Computed values

formula & system & method & remark & Gibbs energy rise at 25 °C (between the two points that set ωB97M-V's barrier) [kJ/mol] \\
\hline
the aqueous cleavage of the Al-N bond of Al(OH)2(H2O)-NHAl(OH)2(H2O) (a cluster model of AlN) by H3PO4 & 3 further explicit waters, etchant at 1 mol/L, a path on which the metal first binds the new group & B3LYP-D4/C-PCM & this method missed its lab check; the metal has fewer neighbors than in many solids, so may react far more easily than its film; the metal may hold too few waters; ωB97M-V's barriers on metals are below measured ones; forms with a further bridge, which can be much lower, were left out & 57.1 \\